Calculated properties

| Formula | System | Functional | Remark | ¹¹⁵In NMR quadrupolar coupling parameter C_Q [MHz] |
|---|---|---|---|---|
| indium gallium oxide (amorphous, 2 In per 1 Ga) | In atom (bonded to 6 O at 2.11 to 2.32 Å), quenched sample no. 4, free of defects | LAK on r2SCAN geometries | such values missed their lab check, which had only other elements; a learned potential made the glass | 201 |